At the PET-OMat-S (machine-learned potential) level, a (110)-oriented surface of B1 hafnium monocarbide (9.8 Å thick layer) shows a surface energy γ of 3.32 J m⁻². In the lab, HfC (phase not stated) shows a mean surface energy of 1.825 J/m² (1773 K, multiphase equilibrium).
According to PBE+D3(BJ), a neutral titanium self-interstitial in Se4 Ta1 Ti1 (P-6m2) (24-atom host supercell) has a density of states within about 0.4 eV of the Fermi energy of 0.605 states/eV per atom.
According to HSE06 hybrid DFT, a (110)-oriented surface of zincblende magnesium telluride (11.5 Å thick layer) has a calculated minimum direct energy gap of 3.236 eV. When bulk MgTe (zincblende, F-43m) is measured, the band gap is 3.4 eV (direct, low temperature).
According to GGA-PBEsol, a (110)-oriented surface of Co3 Ru2 Si5 (P4/mmm) (8.1 Å thick layer) has a workfunction of 4.80 eV.
According to r2SCAN meta-GGA, a (110)-oriented surface of tetragonal lithium indium oxide (9.2 Å thick layer) has a surface energy γ of 1.63 J m⁻².
According to GGA-PBEsol, a (0001)-oriented surface of beta-silicon nitride (P63/m) (5.9 Å thick layer) has a conduction band minimum below the vacuum level of 4.04 eV. In experiments on Si3N4 (amorphous), the electron affinity is 2.1 eV.
According to DFT-LDA, a (11-20) film of Cs1 I2 Rb1 (film thickness ~11 Å, {110}-oriented with respect to the parent cubic axes, K in place of the outermost Rb) has a calculated minimum direct energy gap of 3.221 eV.
At the GGA-PBEsol level, TiSiO4 (F-43m) shows a relative permittivity εr (electronic contribution, averaged over directions) of 2.597.